Simulation summary

We ran r2SCAN+rVV10 on Na$_3$La$_3$PaS$_8$ (R-3m) and found that its average volume of sodium atoms by Bader partitioning is 9.6 Å^3, its average volume of lanthanum atoms by Bader partitioning is 21.4 Å^3, its average volume of protactinium atoms by Bader partitioning is 20.1 Å^3 and its average volume of sulfur atoms by Bader partitioning is 35.1 Å^3.
When Ba$_2$RhNpS$_6$ (C2/m) is calculated with r2SCAN, the average volume of barium atoms by Bader partitioning is 26.9 Å^3, the average volume of rhodium atoms by Bader partitioning is 13.8 Å^3, the average volume of neptunium atoms by Bader partitioning is 17.6 Å^3 and the average volume of sulfur atoms by Bader partitioning is 26.5 Å^3.
We ran r2SCAN on YSc$_2$SnN (P4/mmm) and found that its average volume of yttrium atoms by Bader partitioning is 15.6 Å^3, its average volume of scandium atoms by Bader partitioning is 12.4 Å^3, its average volume of tin atoms by Bader partitioning is 40.0 Å^3 and its average volume of nitrogen atoms by Bader partitioning is 15.2 Å^3.
We ran r2SCAN on Ca$_5$Au$_2$N$_4$ (P4/ncc) and found that its average volume of calcium atoms by Bader partitioning is 14.1 Å^3, its average volume of gold atoms by Bader partitioning is 31.6 Å^3 and its average volume of nitrogen atoms by Bader partitioning is 18.2 Å^3.
We ran r2SCAN on Y2Ni4Al5 (Fmmm) and found that its average volume of yttrium atoms by Bader partitioning is 15.7 Å^3, its average volume of nickel atoms by Bader partitioning is 23.4 Å^3 and its average volume of aluminum atoms by Bader partitioning is 10.7 Å^3.
We ran r2SCAN+rVV10 on HgInSBr (P3m1) and found that its average volume of mercury atoms by Bader partitioning is 28.8 Å^3, its average volume of indium atoms by Bader partitioning is 20.7 Å^3, its average volume of sulfur atoms by Bader partitioning is 30.2 Å^3 and its average volume of bromine atoms by Bader partitioning is 32.8 Å^3.
When La$_2$Ir$_4$Sn$_3$Sb (P-4m2) is calculated with r2SCAN, the average volume of lanthanum atoms by Bader partitioning is 22.0 Å^3, the average volume of iridium atoms by Bader partitioning is 24.7 Å^3, the average volume of tin atoms by Bader partitioning is 18.7 Å^3 and the average volume of antimony atoms by Bader partitioning is 20.3 Å^3.
We ran r2SCAN+U on Sr$_2$MnZrO$_6$ (Fm-3m) and found that its average volume of strontium atoms by Bader partitioning is 15.9 Å^3, its average volume of manganese atoms by Bader partitioning is 6.5 Å^3, its average volume of zirconium atoms by Bader partitioning is 9.6 Å^3 and its average volume of oxygen atoms by Bader partitioning is 12.7 Å^3.
We ran r2SCAN on Y3Ir2Ge4 (C2/m) and found that its average volume of yttrium atoms by Bader partitioning is 15.0 Å^3, its average volume of iridium atoms by Bader partitioning is 25.6 Å^3 and its average volume of germanium atoms by Bader partitioning is 20.9 Å^3.
We ran r2SCAN+U+rVV10 on TlSrMnI$_5$ (C2/c) and found that its average volume of thallium atoms by Bader partitioning is 36.6 Å^3, its average volume of strontium atoms by Bader partitioning is 20.5 Å^3, its average volume of manganese atoms by Bader partitioning is 16.6 Å^3 and its average volume of iodine atoms by Bader partitioning is 55.2 Å^3.
We ran r2SCAN+rVV10 on C$_{16}$H$_{12}$CdN$_{10}$S$_2$ (P-1) and found that its average volume of cadmium atoms by Bader partitioning is 15.4 Å^3, its average volume of carbon atoms by Bader partitioning is 9.8 Å^3, its average volume of nitrogen atoms by Bader partitioning is 15.3 Å^3, its average volume of hydrogen atoms by Bader partitioning is 6.0 Å^3 and its average volume of sulfur atoms by Bader partitioning is 29.9 Å^3.
When Y$_4$Ru$_2$Rh (R-3m) is calculated with r2SCAN, the average volume of yttrium atoms by Bader partitioning is 16.6 Å^3, the average volume of ruthenium atoms by Bader partitioning is 32.4 Å^3 and the average volume of rhodium atoms by Bader partitioning is 24.3 Å^3.
When K3NpO4(OH)2 (Pccn) is calculated with r2SCAN, the average volume of potassium atoms by Bader partitioning is 19.3 Å^3, the average volume of neptunium atoms by Bader partitioning is 13.7 Å^3, the average volume of oxygen atoms by Bader partitioning is 17.1 Å^3 and the average volume of hydrogen atoms by Bader partitioning is 2.4 Å^3.
When K2Cu2HfTe4 (C222) is calculated with r2SCAN+rVV10, the average volume of potassium atoms by Bader partitioning is 22.5 Å^3, the average volume of copper atoms by Bader partitioning is 16.9 Å^3, the average volume of hafnium atoms by Bader partitioning is 16.2 Å^3 and the average volume of tellurium atoms by Bader partitioning is 43.1 Å^3.
When Li6Pd2O7 (P-1) is calculated with r2SCAN, the average volume of lithium atoms by Bader partitioning is 3.1 Å^3, the average volume of palladium atoms by Bader partitioning is 10.7 Å^3 and the average volume of oxygen atoms by Bader partitioning is 14.4 Å^3.
We ran r2SCAN on Pb$_2$GdSbO$_6$ (C2/m) and found that its average volume of lead atoms by Bader partitioning is 21.1 Å^3, its average volume of gadolinium atoms by Bader partitioning is 14.0 Å^3, its average volume of antimony atoms by Bader partitioning is 8.8 Å^3 and its average volume of oxygen atoms by Bader partitioning is 13.6 Å^3.